DFT results

crystal & case & functional & remark & −E$_{ads}$, relative to the free atom (positive for stable adsorption) [eV] \\
\hline
single Sb adatom on the bare wurtzite ZnO(10-10) surface & unreacted with the surface & rev-vdW-DF2 & the same calculation in r2SCAN+rVV10 missed its lab check & 1.92 \\